Calculated properties

PBE predicts that the (001) surface of KNa$_2$AuO$_2$ (Pnnm) (film thickness 5.9 Å) has a conduction band minimum below the vacuum level of 2.25 eV.

mBJ gives a neutral Li interstitial in Zn2SnGeO6 (R3) (40-atom cell) a calculated widest band gap in the vicinity of the Fermi level of 2.432 eV and a calculated HOMO-LUMO gap of 0.000 eV.

PBEsol gives the (11$\bar{2}$0) surface of Pb$_4$SnSe$_4$Te (R3m) (film thickness 4.3 Å) a valence band maximum below the vacuum level of 4.66 eV.

MS2 predicts that a 2D sheet of 2H-WTe$_2$ (N = 2 layers) (remark: doubtful) has an electron effective mass of 0.31 m_0.

r2SCAN gives neutral Li in an interstitial position in ordered CdS$_{0.2}$Se$_{0.8}$ (Imm2) (simulation box of 30 atoms) a largest displacement of a host atom of 0.139 Å.

rev-vdW-DF2 gives a sheet of alpha-AgF2 (Pbca) (2 layers) a vacuum work function of 7.10 eV.

LDA predicts that PtCuSn$_2$ (P$\bar{3}$m1) has an a-axis lattice constant of 4.084 Å, a unit-cell edge length c of 5.198 Å, a density ρ of 10.97 g/cm³, an average nearest-neighbor distance of 2.640 Å and a closest atom–atom distance of 2.599 Å.

r2SCAN gives S-site P (site 2 of 3) in a sheet of ordered MoS$_{1.5}$Se$_{0.5}$ (16.7% P doping) a thickness t measured between outermost atomic centres of 3.245 Å, a mean distance between the dopant and its 3 nearest neighbours of 2.392 Å and a relative variation of the area per atom of 2.137 %.

SCAN predicts that Mo3W3CoIr (R3) has a calculated band gap of 0.00 eV.

HSE06 gives Hg substituting for Ga (site 3 of 4) in Ga4Te2SeS (P3m1) (6.25% Hg) (remark: doubtful) a total magnetization of the cell of 0.500 Bohr magnetons and a largest atomic spin magnetic moment of 0.054 Bohr magnetons.

PBE predicts that the (11$\bar{2}$0) surface of Y$_2$ScAlN$_4$ (R3m) (film thickness 6.6 Å) has a valence band maximum below the vacuum level of 3.22 eV.

PBEsol predicts that a neutral Ge monovacancy (next to 1 C) in ordered Ge$_{1.5}$Si$_{1.5}$C (P3m1) (simulation box of 32 atoms) has a density of electronic states g(E) within roughly 0.4 eV on either side of the Fermi level of 0.150 states/eV per atom.

PBE gives the (11$\bar{2}$0) surface of HfMoCN (P3m1) (film thickness 4.4 Å) (remark: doubtful: it includes the strain energy of another functional's geometry) an E$_{surf}$ of 2.70 J m⁻².

PBEsol gives Mg-site Cu in MgSiN$_2$ (P3m1) (1 out of 9) an a-axis lattice constant of 3.062 Å, a unit-cell edge length c of 5.297 Å, a mean distance between the dopant and its 4 nearest neighbours of 1.975 Å and a relative change in volume per atom of -1.038 %.

PBE gives CaAg3 (Pm-3m) a density ρ of 7.089 g/cm³, an average nearest-neighbor distance of 3.111 Å, an a-axis lattice constant of 4.400 Å, a mean Ca–neighbor distance (12 nearest neighbors) of 3.111 Å and a mean Ag–neighbor distance (12 nearest neighbors) of 3.111 Å.

LDA predicts that WSiC$_2$ (P$\bar{4}$m2) has a density of electronic states g(E) within roughly 0.4 eV on either side of the Fermi level of 0.617 states/eV per atom.

r2SCAN predicts that ordered AlAs$_{0.25}$P$_{0.75}$ (P$\bar{4}$3m) has an electron effective mass of 0.30 m_0.

rev-vdW-DF2 gives a 2D sheet of BiSbTe$_3$ (C2/m) (number of layers: 1) a valence band maximum below the vacuum level of 5.32 eV.

WC predicts that Al-site Cd (next to 3 Ag, 6 Al, 4 Co and 1 Ru) in Ru$_2$Co$_3$AgAl$_6$ (P$\bar{3}$m1) (16.7% Cd doping) has a density of electronic states g(E) within roughly 0.4 eV on either side of the Fermi level of 0.626 states/eV per atom, a near-E$_F$ spin polarization of -13.20 %, a total magnetization of the cell of 0.764 Bohr magnetons and a largest atomic spin magnetic moment of 0.619 Bohr magnetons.

rev-vdW-DF2 gives a neutral Sn monovacancy in SnSb$_2$S$_2$Te$_2$ (R3m) (simulation box of 28 atoms) a mean outward displacement of first-shell atoms from the defect site of 0.124 Å and a largest displacement of a host atom of 0.131 Å.

PBEsol predicts that As substituting for Ge in Ti3Co3Ge2Si (P-62m) (25% As) has an a-axis lattice constant of 6.074 Å, a unit-cell edge length c of 3.652 Å, a mean distance between the dopant and its 9 nearest neighbours of 2.505 Å and a relative change in volume per atom of -0.169 %.

r2SCAN gives MgCdSSe (P3m1) a calculated direct band gap of 2.241 eV.

PET-OMAD-S (machine-learned potential) gives the (11-20) surface of MoRu (P-6m2) (4.1 Å film) an E$_{surf}$ of 2.85 J m⁻².

PW91 gives ordered PbTe$_{0.75}$S$_{0.25}$ (Pm$\bar{3}$m) (remark: doubtful: the gap is so narrow that the bands may be crossed or inverted) a calculated band gap of 0.14 eV.

HSE06@PBE predicts that the (11$\bar{2}$0) surface of Cs$_4$CdAsP (R3m) (film thickness 6.2 Å) has a calculated band gap of 0.91 eV.

PET-OMat-S (machine-learned potential) gives a neutral Ir monovacancy (14-fold site) in Mg$_2$Ir$_4$GaSb (R$\bar{3}$m) (relative to the pure elements, supercell of 32 atoms) a ΔE$_f$ of -0.08 eV.

PBEsol predicts that the (110) surface of L10 FePt (P4/mmm) (film thickness 11.4 Å) (remark: doubtful) has a near-E$_F$ spin polarization of -41.07 %.

RPBE predicts that the (100) surface of Li$_2$Bi$_2$Se$_3$S (Imm2) (film thickness 8.4 Å) has a valence band maximum below the vacuum level of 4.67 eV.

PBEsol predicts that AgCuAl (Imm2) has a compression modulus of 129 GPa.

PBEsol gives the (100) surface of LaIrNiAs2 (P4/nmm) (8.7 Å film) (remark: doubtful: it includes the strain energy of another functional's geometry) an E$_{surf}$ of 1.16 J m⁻².

PBEsol predicts that Nb substituting for W in delta-WN (P-6m2) (1 in 18) has a substitutional energy of -2.35 eV.

PBEsol gives SnWS$_2$Se$_2$ (P3m1) a density of electronic states g(E) within roughly 0.4 eV on either side of the Fermi level of 0.269 states/eV per atom.